PBEsol+DMFT at 600 K, paramagnetic predicts that La4MgMo2O12 (R-3) (double counting: following, bands: pbesol, kelvin: 600) has an E_g (DMFT, paramagnetic) of 0.0 eV, a maximum persistent local magnetic moment along one axis in the paramagnetic state (DMFT) of 0.84 μ_B and a max. local √⟨m_z²⟩ (DMFT) of 1.63 μ_B. PBEsol+DMFT at 600 K, paramagnetic predicts that As2Co2O5 (C2/c) (double counting: following, bands: pbesol, kelvin: 600) has an E_g (DMFT, paramagnetic) of 3.2 eV, a maximum persistent local magnetic moment along one axis in the paramagnetic state (DMFT) of 2.88 μ_B and a max. local √⟨m_z²⟩ (DMFT) of 2.91 μ_B. r2SCAN+DMFT at 600 K, paramagnetic predicts that alpha-manganese(II) molybdate (C2/m) (double counting: following, bands: r2scan, kelvin: 600) has an E_g (DMFT, paramagnetic) of 2.51 eV, a maximum persistent local magnetic moment along one axis in the paramagnetic state (DMFT) of 4.80 μ_B and a max. local √⟨m_z²⟩ (DMFT) of 4.82 μ_B. r2SCAN+DMFT at 600 K, paramagnetic gives O4Ti2V (C222_1) (double counting: following, bands: r2scan, kelvin: 600) an E_g (DMFT, paramagnetic) of 0.0 eV, a maximum persistent local magnetic moment along one axis in the paramagnetic state (DMFT) of 2.85 μ_B and a max. local √⟨m_z²⟩ (DMFT) of 2.94 μ_B. PBEsol+DMFT at 600 K, paramagnetic predicts that F6Fe2Li (P4_2nm) (remark: probably too wide) has an E_g (DMFT, paramagnetic) of 5.5 eV. PBEsol+DMFT at 600 K, paramagnetic gives h-ferrosoferric oxide (Cmcm) (remark: probably too wide) an E_g (DMFT, paramagnetic) of 3.9 eV. r2SCAN+DMFT at 600 K, paramagnetic gives LiMoO5P (P-1) (remark: probably too wide) an E_g (DMFT, paramagnetic) of 1.2 eV. PBEsol+DMFT at 600 K, paramagnetic gives HfO6V2 (Pbcn) (double counting: following, bands: pbesol, kelvin: 600) an E_g (DMFT, paramagnetic) of 0.35 eV, a maximum persistent local magnetic moment along one axis in the paramagnetic state (DMFT) of 0.97 μ_B and a max. local √⟨m_z²⟩ (DMFT) of 1.55 μ_B. r2SCAN+DMFT at 600 K, paramagnetic gives CaMo2O4 (Fd-3m) (double counting: following, bands: r2scan, kelvin: 600) an E_g (DMFT, paramagnetic) of 1.33 eV, a maximum persistent local magnetic moment along one axis in the paramagnetic state (DMFT) of 2.70 μ_B and a max. local √⟨m_z²⟩ (DMFT) of 2.87 μ_B.